Computed values

We ran rev-vdW-DF2 with spin-orbit coupling on a 5-layer stack of MoS2 in AbA BaB CbC BaB AbA stacking (sites lettered from the bottom, anions in capitals) (remark: not checked against measurements) and found that its avg. ESP at layer 2 atoms minus avg. ESP at layer 1 atoms (bottom-up numbering) is 10.3 mV, its avg. ESP at layer 3 atoms minus avg. ESP at layer 2 atoms (bottom-up numbering) is 62.3 mV, its avg. ESP at layer 4 atoms minus avg. ESP at layer 3 atoms (bottom-up numbering) is -62.3 mV and its avg. ESP at layer 5 atoms minus avg. ESP at layer 4 atoms (bottom-up numbering) is -10.3 mV.
When a 5-layer stack of WSe2 in AbA BcB CbC BcB CaC stacking (sites lettered from the bottom, anions in capitals) is calculated with rev-vdW-DF2 (remark: not checked against measurements), the avg. ESP at layer 2 atoms minus avg. ESP at layer 1 atoms (bottom-up numbering) is -41.9 mV, the avg. ESP at layer 3 atoms minus avg. ESP at layer 2 atoms (bottom-up numbering) is -1.0 mV, the avg. ESP at layer 4 atoms minus avg. ESP at layer 3 atoms (bottom-up numbering) is -0.7 mV and the avg. ESP at layer 5 atoms minus avg. ESP at layer 4 atoms (bottom-up numbering) is -61.1 mV.
We ran rev-vdW-DF2 with spin-orbit coupling on a 5-layer stack of WS2 in AbA BcB CbC BaB AbA stacking (sites lettered from the bottom, anions in capitals) (remark: not checked against measurements) and found that its avg. ESP at layer 2 atoms minus avg. ESP at layer 1 atoms (bottom-up numbering) is -51.9 mV, its avg. ESP at layer 3 atoms minus avg. ESP at layer 2 atoms (bottom-up numbering) is -0.6 mV, its avg. ESP at layer 4 atoms minus avg. ESP at layer 3 atoms (bottom-up numbering) is -60.2 mV and its avg. ESP at layer 5 atoms minus avg. ESP at layer 4 atoms (bottom-up numbering) is -9.0 mV.
When a 5-layer stack of BN in Ab Ba Ab Ba Ab stacking (sites lettered from the bottom, anions in capitals) is calculated with HSE06 on r2SCAN+rVV10 geometries (remark: not checked against measurements), the avg. ESP at layer 2 atoms minus avg. ESP at layer 1 atoms (bottom-up numbering) is 22.1 mV, the avg. ESP at layer 3 atoms minus avg. ESP at layer 2 atoms (bottom-up numbering) is 0.6 mV, the avg. ESP at layer 4 atoms minus avg. ESP at layer 3 atoms (bottom-up numbering) is -0.6 mV and the avg. ESP at layer 5 atoms minus avg. ESP at layer 4 atoms (bottom-up numbering) is -22.1 mV.
When a 4-layer stack of InSe in AbbA CaaC AbbA BaaB stacking (sites lettered from the bottom, anions in capitals) is calculated with optB86b-vdW (remark: not checked against measurements), the avg. ESP at layer 2 atoms minus avg. ESP at layer 1 atoms (bottom-up numbering) is 30.2 mV, the avg. ESP at layer 3 atoms minus avg. ESP at layer 2 atoms (bottom-up numbering) is -12.8 mV and the avg. ESP at layer 4 atoms minus avg. ESP at layer 3 atoms (bottom-up numbering) is -19.6 mV.